r2SCAN predicts that a neutral P antisite on the S site in a sheet of Ag₂CdP₂S₆ (33-atom cell) (remark: doubtful) has an E_vac − E_CBM of 5.5 eV.
PBEsol gives a (112̄0)-oriented CsAcSSe surface in R3m (8.9 Å film) an IP of 4.1 eV.
PBEsol gives Mo2OsTe4 in P-1 a mean atomic volume of 25 Å3/atom.
PBEsol+DMFT predicts that BaSr₂CrF₈ in P1̄ has a maximum long-time d-shell magnetic moment in the paramagnetic phase of 3.932 Bohr magnetons and a max. d-shell μ_inst of 3.959 Bohr magnetons.
HSE06 gives Mg6S5Se in C222 an electron effective mass m* of 0.26 m0.
r2SCAN predicts that Sr-site Ba (4-fold site) in Sr₃Mg₂ in P4/mbm (1 in 18) has a substitution energy E_sub of 0.0 eV.
HSE06 gives RuRhZnSn in F4̄3m a D(E) averaged from about 0.4 eV below to about 0.4 eV above EF of 0.239 states/eV per atom.
HSE06 predicts that a (101̄0)-oriented RuCo₃ surface in P3̄m1 (8.9 Å film) has a D(E) averaged from about 0.2 eV below to about 0.2 eV above EF of 0.378 states/eV per atom, a spin polarization near the Fermi level of -3.59 % and a maximum local spin moment of 2.144 Bohr magnetons.
SevenNet-0+D3(BJ) (machine-learned potential) predicts that Zn8Se4TeS3 in R3m has a formation enthalpy of -0.7 eV per atom.
OFR2 gives Ni₄Te₃SO₄ in I4mm (remark: doubtful: it includes the strain energy of another functional's geometry) an energy of mixing ΔE_mix (reference states: NiTeO and NiSO, both in space group P4/nmm) of -14.00 meV per atom.
r²SCAN+SOC predicts that Sc-site La in ScNbC₂ in P6₃/mmc (1 in 8) has a D(E) averaged from about 0.4 eV below to about 0.4 eV above EF of 0.278 states/eV per atom.
evGW@r²SCAN predicts that a neutral S-on-Te antisite (site 1 of 6) in Cd5Zn2STe6 in P1 (28-atom cell) has a computed largest spacing between adjacent energy levels near the Fermi level of 1.573 eV and a computed ε(lowest unoccupied) − ε(highest occupied) of 1.573 eV.
PET-MAD-S 1.6 (machine-learned potential) gives a (010)-oriented Pb₃S₂Se surface in P2₁/m (6.3 Å film) an E_surf of 0.5 J m-2.
mBEEF gives SnGeTe₂ in Cmcm (remark: doubtful: it includes the strain energy of another functional's geometry) a formation enthalpy of 0.0 eV per atom.
r2SCAN predicts that Zr substituting for La in K2AcLaS4 in P2/m (1 in 4) has a computed largest spacing between adjacent energy levels near the Fermi level of 2.527 eV and a computed ε(lowest unoccupied) − ε(highest occupied) of 0.262 eV.
LDA gives a sheet of PdP₂S₆ in C2 (2 layers) a directionally averaged hole effective mass (harmonic mean) of 0.680 m0.